Within r²SCAN+DMFT at 600 K with a fixed double counting, trigonal Mn₈Ti₂ZrHf (P3m1) (double counting: fixed, bands: r2scan, kelvin: 600) is found to have a spectral weight on magnetic ions normalised to the total at the poorer edge of the DMFT energy gap, assigned 0 if there is no gap or a broad band sets it of 0.00 %.